Crystal & System & Functional & Remark & Result \\
\hline
BuPO3H2 adsorbed on hydroxylated monoclinic ZrO2(-111), with 4.5 bridging OH per nm² & undissociated, 0.75 molecules/nm² & rev-vdW-DF2//r²SCAN+rVV10 & not checked against measurements; at best metastable, as a reacted form is lower in r2SCAN+rVV10 & Ead (negative values indicate attraction to the surface) -2.02 eV \\
CO2 adsorbed on Si(100)-(2×1), with one H on each dimer atom & coverage 0.85 per nm², intact & ωB97M-V//r²SCAN+rVV10 & not checked against measurements; at best metastable, as a reacted form is lower in r2SCAN+rVV10 & Ead (negative values indicate attraction to the surface) -0.20 eV \\
Zn(C2H5)(acac)/Mo(110) adsorption system & acac: acetylacetonate & r²SCAN+rVV10//rev-vdW-DF2 & the same calculation in rev-vdW-DF2 missed its lab check; some starts fell apart, so it may be short-lived & adsorption energy, with more negative values meaning stronger binding -3.96 eV; formation energy relative to Zn(s), CH4(g), H2O(g) and H2(g) 3.91 eV \\
SiH4(ads) on Si-precovered Ir(111) with an Si areal density of 7.8 × 10^14 cm⁻² & simulation cell of 1.03 nm² in the surface plane & r²SCAN+rVV10//rev-vdW-DF2 & the same calculation in rev-vdW-DF2 missed its lab check on clean surfaces & adsorption energy, with more negative values meaning stronger binding -0.24 eV \\